Calculated properties

Q: What does DFT-r2SCAN give for Ga2Al11GeB2N16 [Fmm2]?
A: The lattice parameter along the a axis is 12.16 Å, the b lattice parameter is 12.36 Å and the lattice constant c is 8.521 Å.

Q: What does DFT-r2SCAN give for B2 MoW?
A: The lattice parameter along the a axis is 3.159 Å.

Q: What does DFT-r2SCAN give for a substitutional Mn impurity at the Ni site (site 2 of 5) in Ni₁₂Sn₃Sb [P4/mmm] (4.17% Mn doping)?
A: The lattice parameter along the a axis is 3.711 Å, the lattice constant c is 14.72 Å, the average distance from the dopant site to its 12 nearest neighbors is 2.627 Å and the ΔV_atom/V_atom is 1.020 %.

Task: estimate the DFT-r2SCAN result for Pt8Te [I4/mmm].
Answer: lattice parameter along the a axis 8.508 Å and lattice constant c 3.974 Å